Calculated properties

Calculations on C–O bond scission in cyclo[CH(O)CHCHCHCH]* to give C5H5* and O* on Mo(110) with harmonic transition-state theory on optB88-vdW//rev-vdW-DF2 (remark: the same calculation in rev-vdW-DF2 missed its lab check on barriers) yield a log10 k_fwd (s⁻¹) at 200 °C of 11.5, a log10 k_fwd (s⁻¹) at 300 °C of 11.8, a log10 k_fwd (s⁻¹) at 400 °C of 12.1 and a log10 of the reverse reaction rate per site in s⁻¹ at unit coverages and 300 °C of -3.4.
Calculations on the reaction cyclo[C(CH3)CH2CH2CH2CH2]* → cyclo[C(CH3)CH2CH2CH2CH]* + H* on Rh(211) with harmonic transition-state theory on r2SCAN+rVV10//rev-vdW-DF2 (remark: the same calculation in rev-vdW-DF2 missed its lab check on barriers; the slab's lower magnetic state isn't used) yield a log10 k_fwd (s⁻¹) at 200 °C of 13.0, a log10 k_fwd (s⁻¹) at 300 °C of 13.1, a log10 k_fwd (s⁻¹) at 400 °C of 13.1 and a log10 of the reverse reaction rate per site in s⁻¹ at unit coverages and 300 °C of 6.0.
Calculations on *CH3CH → *CH3C + *H over Ru(10-15) with harmonic transition-state theory on RPBE//rev-vdW-DF2 yield a log10 k_fwd (s⁻¹) at 200 °C of 10.2, a log10 k_fwd (s⁻¹) at 300 °C of 10.6, a log10 k_fwd (s⁻¹) at 400 °C of 11.0 and a log10 of the reverse reaction rate per site in s⁻¹ at unit coverages and 300 °C of 6.9.
Calculations on the elementary step CH3C* → CH2C* + H* on the Al-terminated (110) surface of γ-TiAl with harmonic transition-state theory on optB88-vdW//rev-vdW-DF2 (remark: the same calculation in rev-vdW-DF2 missed its lab check on barriers) yield a log10 k_fwd (s⁻¹) at 200 °C of 3.5, a log10 k_fwd (s⁻¹) at 300 °C of 5.0, a log10 k_fwd (s⁻¹) at 400 °C of 6.1 and a log10 of the reverse reaction rate per site in s⁻¹ at unit coverages and 300 °C of 4.6.
With harmonic transition-state theory on rev-vdW-DF2, we obtain for *CH3I → *CH3 + *I over Ir(111) (remark: this method missed its lab check on barriers) a log10 k_fwd (s⁻¹) at 200 °C of 7.9, a log10 k_fwd (s⁻¹) at 300 °C of 8.7, a log10 k_fwd (s⁻¹) at 400 °C of 9.3, a log10 of the reverse reaction rate per site in s⁻¹ at unit coverages and 300 °C of -3.2 and a log₁₀ of the surface reaction probability per collision from the gas phase at 300 °C of 0.0.
Calculations on the Langmuir–Hinshelwood step NbF* + H* → Nb* + HF* on Si-terminated NbSi2(10-12) with harmonic transition-state theory on RPBE//rev-vdW-DF2 (remark: only an estimate, as no saddle converged) yield a common logarithm of the rate constant of the forward reaction in s⁻¹ per site, at 200 °C and unit coverages of -10.9, a common logarithm of the rate constant of the forward reaction in s⁻¹ per site, at 300 °C and unit coverages of -6.4 and a common logarithm of the rate constant of the forward reaction in s⁻¹ per site, at 400 °C and unit coverages of -3.2.
Calculations on the reaction CH3CHC* → CH2CHC* + H* on Si-terminated C54-TiSi2(111) with harmonic transition-state theory on RPBE//rev-vdW-DF2 yield a log10 k_fwd (s⁻¹) at 200 °C of 0.0, a log10 k_fwd (s⁻¹) at 300 °C of 2.3, a log10 k_fwd (s⁻¹) at 400 °C of 3.9 and a log10 of the reverse reaction rate per site in s⁻¹ at unit coverages and 300 °C of 6.4.
Calculations on the Ti(NH2)I4* fragmentation step giving TiI4* + NH2* on a TiN(100) slab with an N/Ti mixed termination with harmonic transition-state theory on r2SCAN+rVV10//rev-vdW-DF2 (remark: the same calculation in rev-vdW-DF2 missed its lab check on barriers) yield a log10 k_fwd (s⁻¹) at 200 °C of -2.5, a log10 k_fwd (s⁻¹) at 300 °C of 0.6 and a log10 k_fwd (s⁻¹) at 400 °C of 2.8.
Calculations on the fragmentation of surface-bound SiIN(CH3)2 into surface-bound N(CH3)2 and SiI on the silicon-terminated (10-11) face of MoSi2 in its hexagonal form with harmonic transition-state theory on optB88-vdW//rev-vdW-DF2 (remark: the same calculation in rev-vdW-DF2 missed its lab check on barriers) yield a log10 k_fwd (s⁻¹) at 200 °C of 7.6, a log10 k_fwd (s⁻¹) at 300 °C of 8.6, a log10 k_fwd (s⁻¹) at 400 °C of 9.4 and a log10 of the reverse reaction rate per site in s⁻¹ at unit coverages and 300 °C of 7.5.
With harmonic transition-state theory on r2SCAN+rVV10//rev-vdW-DF2, we obtain for CH2CHCH2* → CH2CH* + CH2* on Si-terminated PtSi(011) (b < a < c) (remark: the same calculation in rev-vdW-DF2 missed its lab check on barriers) a log10 k_fwd (s⁻¹) at 200 °C of -6.9, a log10 k_fwd (s⁻¹) at 300 °C of -3.2, a log10 k_fwd (s⁻¹) at 400 °C of -0.6 and a log10 of the reverse reaction rate per site in s⁻¹ at unit coverages and 300 °C of 2.5.
Calculations on the reaction Ir(cyclo[CH2CH2CHCHCH2CHCHCH])(EtCp)* → Ir(EtCp)* + cyclo[CH2CH2CHCHCH2CHCHCH]* on Al/Ir-terminated IrAl(110) with harmonic transition-state theory on optB88-vdW//rev-vdW-DF2 (remark: the same calculation in rev-vdW-DF2 missed its lab check on barriers) yield a log10 k_fwd (s⁻¹) at 200 °C of 4.5, a log10 k_fwd (s⁻¹) at 300 °C of 6.0, a log10 k_fwd (s⁻¹) at 400 °C of 7.1 and a log10 of the reverse reaction rate per site in s⁻¹ at unit coverages and 300 °C of 1.4.
With harmonic transition-state theory on RPBE//rev-vdW-DF2, we obtain for the reaction CH3O* → CH3* + O* on W(110) a log10 k_fwd (s⁻¹) at 200 °C of 3.1, a log10 k_fwd (s⁻¹) at 300 °C of 5.0, a log10 k_fwd (s⁻¹) at 400 °C of 6.3 and a log10 of the reverse reaction rate per site in s⁻¹ at unit coverages and 300 °C of -9.2.
Calculations on the reaction CH2NH* → CH2* + NH* on Al-terminated Al3Ti(110) with harmonic transition-state theory on optB88-vdW//rev-vdW-DF2 (remark: the same calculation in rev-vdW-DF2 missed its lab check on barriers) yield a log10 k_fwd (s⁻¹) at 200 °C of 3.6, a log10 k_fwd (s⁻¹) at 300 °C of 5.3, a log10 k_fwd (s⁻¹) at 400 °C of 6.6, a log10 of the reverse reaction rate per site in s⁻¹ at unit coverages and 300 °C of -6.1 and a log₁₀ of the surface reaction probability per collision from the gas phase at 300 °C of 0.0.
With harmonic transition-state theory on RPBE//rev-vdW-DF2, we obtain for the reaction SiI* → I* + Si* on Si-terminated Mo3Si(110) (remark: the saddle has no imaginary mode on a rigid slab; the saddle is mainly another motion than the bond's breaking) a log10 k_fwd (s⁻¹) at 200 °C of 9.4, a log10 k_fwd (s⁻¹) at 300 °C of 10.0, a log10 k_fwd (s⁻¹) at 400 °C of 10.3 and a log10 of the reverse reaction rate per site in s⁻¹ at unit coverages and 300 °C of 8.5.